compound  space group  lab value  theory  remark  calculated bandgap [eV]
SnGa2ZnAs4  I-42m  -  HSE  -  0.9
MoBe4O7  F-43m  -  r²SCAN  -  2.1
La3Cu3Bi4  I-43d  -  r2SCAN+rVV10  -  0.5
Ca4ZrTiNb2O12  P-1  -  r²SCAN  -  0.0
SrGe5P6Se18  Pc  -  HSE  -  2.1
Cu2Ga4Te7  C2  Cu2Ga4Te7 (sphalerite, F-43m): optical gap = 1.04 eV (300 K, absorption)  HSE  -  1.4
Gd2Ba6Te3O18  I4/mmm  -  HSE  -  4.8
ZnGa12O19  R-3  -  HSE  -  4.0
CdPo  F-43m  -  HSE  without spin-orbit coupling  0.2
AlCd2CuTe4  I-4  -  an optimally tuned hybrid with spin-orbit coupling  -  1.9
RbBaSb  P63/mmc  -  HSE  -  0.9
Nb4SiC3  P63/mmc  -  r²SCAN  -  0.0
Hf2CN  P63/mmc  -  r²SCAN  -  0.0
InZr2C MAX phase  -  -  GGA-PBEsol  -  0.0
TiPt2O6  Pbcn  -  r²SCAN  -  1.4
W2TeS3  Pm  -  r2SCAN+rVV10  -  1.0
NiNa5O4  Pbca  -  r2SCAN+U  -  2.1
InCdMg5NaO8  Immm  -  HSE  -  4.3
CdMg2O3  P-3m1  -  HSE  -  3.6
Zn2HfTiN4  Pc  -  DD-RSH-CAM with spin-orbit coupling  -  2.9
thallium(I) arsenate (Tl3AsO4)  P63  -  HSE  -  3.4
ThHfSnO6  Pna21  -  r²SCAN  -  4.3
Sn3Os4Ru4W12Ta4Ti3  Cmmm  -  HSE  -  0.0
PtSr4As2  I-42d  -  HSE  -  1.5